Simulation summary

r2SCAN meta-GGA predicts that Al2Pt3Sr3 in Pnma has a formation energy of -0.96 eV/atom.

r2SCAN meta-GGA gives NpO6Rb2Sr2 in C2/m a formation energy of -2.79 eV/atom.

r2SCAN meta-GGA gives Au5Ca6Sn in Immm a formation energy of -0.80 eV/atom.

r2SCAN meta-GGA gives LiMg2AlS4 in Pmn21 a formation energy of -1.56 eV/atom.